When an Ir-on-B substitution in hexagonal boron nitride is calculated with r2SCAN+rVV10 with HSE06 band edges (remark: such peaks were too low in GaN), the emission peak if radiative (hole capture at charge -1) is 3.16 eV.